Q: What does Boltzmann equation in r²SCAN+U give for the magnesium manganese vanadium fluoride MgMnVF6 in P42nm (temperature: 300)?
A: The mean fractional linewidth ⟨Γ/ω⟩ at room temperature from the r2SCAN+U phonon Boltzmann equation is 1.85 % and the κC/(κP + κC) at room temperature (r2SCAN+U phonon BTE) is 7.82 %.